[DFT (r2SCAN)] LaMg2Si2 (P4/mmm), (102) surface: surface energy σ = 1.2 J/m²
[DFT (r2SCAN)] Zn₁₆S₁₅Cl (I-43m): V/N = 20 Å³/atom
[r2SCAN+rVV10] RhLaGe₂ (Cmcm): density = 7.86 g/cc, energy above the convex hull of competing phases = -11 meV/atom, cohesive energy (E_coh) = 5.49 eV atom⁻¹, N(E_F) = 0.44 per eV per atom
[DFT (r2SCAN)] PbCu₂₆ (Fm-3m): compression modulus = 151 GPa
[r2SCAN+rVV10] AlZn₃ (I4/mmm): density = 6.31 g/cc, energy above the convex hull of competing phases = 45 meV/atom, cohesive energy (E_coh) = 2.15 eV atom⁻¹, N(E_F) = 0.29 per eV per atom
[DFT (r2SCAN)] L21 AlAu₂Sc(331): surface energy σ = 1.2 J/m²
[r2SCAN+rVV10] Ba2AuO2I (R-3m): calculated bandgap energy = 2.4 eV
[DFT (PBEsol)] L21 InAu₂Sc(110): work function φ = 4.2 eV